Computed values

Within HSE06 hybrid DFT, rutile O2V is found to have a largest spin moment on one atom of 0.890 μB.
Within rVV10, SiGe3Cl8 [Pm] is found to have a volume of 29 Å³ per atom.